Computed values

When Sb(TeO3)Cl (Pnma) (element: Te) is calculated with r²SCAN, the mean screening shift of Te 3d5/2 is 2.09 eV.